HfPdSi (P-62m, No. 189)
functional: GGA-PBEsol
v_t (polycrystal): 2.791 km/s
Debye temperature from elastic wave velocities: 369.8 K

Mg3CdSe4 (P-43m, No. 215)
functional: PET-OMAD-S (machine-learned potential)
v_t (polycrystal): 1.776 km/s
Debye temperature from elastic wave velocities: 199.8 K

Ac3LuO6 (Cm, No. 8)
functional: GGA-PBEsol
v_t (polycrystal): 1.951 km/s
Debye temperature from elastic wave velocities: 254.0 K

Sn4Se5S3 (Cm, No. 8)
functional: GGA-PBEsol
v_t (polycrystal): 2.093 km/s
Debye temperature from elastic wave velocities: 235.7 K

CaEu2La3Zn3In3 (Imm2)
functional: PET-OMat-S (machine-learned potential)
v_t (polycrystal): 1.713 km/s
Debye temperature from elastic wave velocities: 185.4 K

Zr3TiSi4 (Cm, No. 8)
functional: PET-MAD-S 1.6 (machine-learned potential)
v_t (polycrystal): 4.077 km/s
Debye temperature from elastic wave velocities: 522.5 K

InAl3Sb2P2 (P3m1)
functional: HSE06
v_t (polycrystal): 2.979 km/s
Debye temperature from elastic wave velocities: 333.1 K

ZrCo2Sb2 (I4/mmm, No. 139)
functional: GGA-PBEsol
v_t (polycrystal): 1.823 km/s
Debye temperature from elastic wave velocities: 236.8 K

AlGa3Te6 (P1)
functional: GGA-PBEsol
v_t (polycrystal): 1.788 km/s
Debye temperature from elastic wave velocities: 188.3 K

RbKH2I4 (I222, No. 23)
functional: HISS
v_t (polycrystal): 1.175 km/s
Debye temperature from elastic wave velocities: 116.9 K

Sc4Se5S (Fdd2, No. 43)
functional: PET-MAD-S 1.6 (machine-learned potential)
v_t (polycrystal): 2.947 km/s
Debye temperature from elastic wave velocities: 337.5 K

MoRu2IrAl2 (I4mm, No. 107)
functional: PET-OMAD-S (machine-learned potential)
v_t (polycrystal): 3.252 km/s
Debye temperature from elastic wave velocities: 452.8 K

SrAg2SiS3Se (P1, No. 1)
functional: r²SCAN
v_t (polycrystal): 1.978 km/s
Debye temperature from elastic wave velocities: 233.0 K

InMnVBr6 (P312, No. 149)
functional: r²SCAN
v_t (polycrystal): 1.602 km/s
Debye temperature from elastic wave velocities: 172.9 K

SrPb4S5 (Immm, No. 71)
functional: HSE06
v_t (polycrystal): 2.161 km/s
Debye temperature from elastic wave velocities: 239.1 K

Ca4AsSeSCl (I-4m2, No. 119)
functional: GGA-PBEsol
v_t (polycrystal): 3.175 km/s
Debye temperature from elastic wave velocities: 361.0 K